Formula; Symmetry; Case; Method; Remark; Result
smithsonite (ZnCO3); R-3c; at 10 GPa; r2SCAN meta-GGA; -; calculated energy gap 4.43 eV
ZrSi; #65; -; r2SCAN meta-GGA; -; density of electronic states g(E) within roughly 0.2 eV on either side of the Fermi level 0.409 states/eV per atom
NiCoSi2; #123; -; DFT (PBEsol); -; "density of electronic states g(E) within roughly 0.2 eV on either side of the Fermi level 0.530 states/eV per atom; mean Fermi speed 4.141 10⁵ m/s; polarization-averaged intraband plasma energy 5.392 eV; basal-plane Drude plasma energy ħω_p 5.550 eV; unscreened plasma frequency along c 5.061 eV; ⟨ρλ⟩ (orientational average) 8.824 10⁻¹⁶ Ω m²"
Sr3Zr3In2N2; #115; +2.4% biaxial strain parallel to (001), zero out-of-plane strain; DFT (PBEsol); -; "mean nearest-neighbor separation 2.551 Å; shortest center-to-vertex distance in the In coordination polyhedron 3.244 Å; longest In–X distance (X = first-shell neighbor) 3.604 Å"
SnCuO2; #99; -; r2SCAN+D3(BJ); -; formation energy -0.93 eV atom⁻¹
Rb4PtPdF12; #166; biaxial ε_∥ = -0.8%, (0001) plane; DFT (PBEsol); -; calculated energy gap 1.49 eV
In2SiO5; #62; -; DFT (PBE); -; "crystal density 5.078 g/cm³; mean nearest-neighbor separation 1.802 Å; a-axis length 8.563 Å; unit-cell edge length b 6.533 Å; c 7.896 Å; average distance from the In site to its first coordination shell 2.152 Å"
Sc2InN3; #12; -; revPBE; doubtful: it includes the strain energy of another functional's geometry; formation energy -0.98 eV atom⁻¹
Ag2CuSn; Pm; -; DFT (PBE); -; "crystal density 9.225 g/cm³; mean nearest-neighbor separation 2.818 Å; a-axis length 5.125 Å; unit-cell edge length b 4.675 Å; c 5.982 Å; lattice parameter β (conventional cell) 91.38 degrees"
K4CuAs2; #166; -; PET-OMat-S (machine-learned potential); -; "elastic stiffness coefficient c44 5.35 GPa; Hill-averaged Poisson ratio 0.288; polycrystalline longitudinal sound velocity 3.257 km/s; isotropic aggregate V_S 1.776 km/s; θ_D from elastic constants 178.1 K"
KScCd2F8; #8; +0.75% uniaxial deformation along [010]; rev-vdW-DF2; -; calculated lowest direct bandgap 3.507 eV
Sr2GaTaO6; Fm-3m; -; DFT (PBEsol); -; "Voigt–Reuss–Hill shear modulus 97.48 GPa; VRH Young's modulus 247.2 GPa; elastic stiffness coefficient c11 297.8 GPa; elastic stiffness coefficient c12 117.0 GPa; elastic stiffness coefficient c44 102.5 GPa"